First-principles data

MnFeIr4Ga2 in P4/mmm by r2SCAN -> heat of formation -0.45 eV atom⁻¹
TlPb<sub>2</sub>TaO<sub>6</sub> in C2/m, No. 12 by r2SCAN -> heat of formation -1.78 eV atom⁻¹
TiNb<sub>2</sub>Se<sub>4</sub>S<sub>2</sub> in R3m, No. 160 by r2SCAN+rVV10 -> heat of formation -1.11 eV atom⁻¹
PbCrF<sub>5</sub> in C2/c, No. 15 by r2SCAN+U -> heat of formation -2.83 eV atom⁻¹
YZr in Pmmn, No. 59 by r2SCAN -> heat of formation 0.09 eV atom⁻¹
Hg<sub>2</sub>TcBr<sub>8</sub> in C2/m, No. 12 by r2SCAN+rVV10 -> heat of formation -0.53 eV atom⁻¹
KHSeO<sub>3</sub> in P-1, No. 2 by r2SCAN -> heat of formation -1.29 eV atom⁻¹; vs measured: KHSeO3 (phase not stated): formation enthalpy -773.49 kJ/mol (polycrystal, 298.15 K, solution calorimetry)
Y2Fe3Co in R-3m by r2SCAN -> heat of formation -0.05 eV atom⁻¹
Ba2MgAl2 in C2/m by r2SCAN -> heat of formation -0.17 eV atom⁻¹
Rh2TaAl in P4/mmm by r2SCAN -> heat of formation -0.86 eV atom⁻¹
Ca<sub>2</sub>Ag<sub>3</sub>Au<sub>4</sub> in Fmmm, No. 69 by r2SCAN -> heat of formation -0.45 eV atom⁻¹
Fe<sub>2</sub>Pd<sub>8</sub>Cu in C2/m, No. 12 by r2SCAN -> heat of formation -0.13 eV atom⁻¹
Co<sub>3</sub>Pd in P-6m2, No. 187 by r2SCAN -> heat of formation 0.08 eV atom⁻¹
NiAlGe in P4/nmm, No. 129 by r2SCAN -> heat of formation -0.34 eV atom⁻¹
C<sub>14</sub>H<sub>11</sub>FN<sub>2</sub>OS in P-1, No. 2 by r2SCAN+rVV10 -> heat of formation -0.15 eV atom⁻¹
Sc<sub>2</sub>AgAu<sub>4</sub>Al in R-3m, No. 166 by r2SCAN -> heat of formation -0.66 eV atom⁻¹
Y<sub>5</sub>RuSb<sub>2</sub> in Pnma, No. 62 by r2SCAN+rVV10 -> heat of formation -0.89 eV atom⁻¹
CsEuP<sub>4</sub>O<sub>12</sub> in P2<sub>1</sub>/c, No. 14 by r2SCAN -> heat of formation -2.57 eV atom⁻¹
K<sub>2</sub>CaZnBi<sub>2</sub> in Ibam, No. 72 by r2SCAN+rVV10 -> heat of formation -0.59 eV atom⁻¹
CaMg<sub>3</sub>Zn<sub>3</sub> in P2<sub>1</sub>/m, No. 11 by r2SCAN -> heat of formation -0.09 eV atom⁻¹
Sr<sub>2</sub>Zn<sub>7</sub>Al in P-4m2, No. 115 by r2SCAN -> heat of formation -0.26 eV atom⁻¹
C<sub>18</sub>H<sub>14</sub>N<sub>4</sub>O<sub>2</sub> in P-1, No. 2 by r2SCAN+rVV10 -> heat of formation -0.10 eV atom⁻¹
K<sub>2</sub>LiSrCl<sub>5</sub> in Cmc2<sub>1</sub>, No. 36 by r2SCAN+rVV10 -> heat of formation -2.45 eV atom⁻¹
Tl<sub>3</sub>Bi<sub>3</sub>NpSe<sub>8</sub> in R-3m, No. 166 by r2SCAN+rVV10 -> heat of formation -0.70 eV atom⁻¹